Calculated properties

wurtzite AlN (P63mc), -1% uniaxial strain along [11-20] by MEAM (force field) → minimum optical phonon frequency ω_min at the Γ point (imaginary modes negative) 190.3 cm⁻¹
Zn4SnSiO8 (F-43m) by SevenNet-l3i5 (machine-learned potential) → minimum optical phonon frequency ω_min at the Γ point (imaginary modes negative) 70.22 cm⁻¹
LaNbO4 (P-4m2), same cell size and shape as LuNbO4 by PET-OMAD-S (machine-learned potential) → minimum optical phonon frequency ω_min at the Γ point (imaginary modes negative) -76.88 cm⁻¹
Ga2AlAs3 (Imm2), uniaxial [010] strain of +0.8% by PBEsol → minimum optical phonon frequency ω_min at the Γ point (imaginary modes negative) 74.61 cm⁻¹
CuPt-ordered Ga2PAs by WC → minimum optical phonon frequency ω_min at the Γ point (imaginary modes negative) 65.52 cm⁻¹
Cu2Ga2S3Se (C2) by PET-MAD-S 1.6+D3(BJ) (machine-learned potential) → minimum optical phonon frequency ω_min at the Γ point (imaginary modes negative) 64.23 cm⁻¹
GaAlS3 (R-3) by PBEsol → minimum optical phonon frequency ω_min at the Γ point (imaginary modes negative) 87.27 cm⁻¹
Na3As (P63/mmc) by MACE-MPA-0 (machine-learned potential) → minimum optical phonon frequency ω_min at the Γ point (imaginary modes negative) 62.29 cm⁻¹
Ta3B2Si (P-3m1) by PET-OMAD-S (machine-learned potential) → minimum optical phonon frequency ω_min at the Γ point (imaginary modes negative) 82.57 cm⁻¹
trigonal Te, ε = +2.25% along [1-100], all other strain components zero by PET-OMAD-S (machine-learned potential) → minimum optical phonon frequency ω_min at the Γ point (imaginary modes negative) 70.93 cm⁻¹
Ruddlesden-Popper Sr2TiO4 (I4/mmm), at 10 gigapascals by PBEsol → minimum optical phonon frequency ω_min at the Γ point (imaginary modes negative) 133.2 cm⁻¹
ZrPtSi (F-43m), under biaxial strain of -1.5% in the (001) plane, other dimensions fixed by LDA → minimum optical phonon frequency ω_min at the Γ point (imaginary modes negative) 230.2 cm⁻¹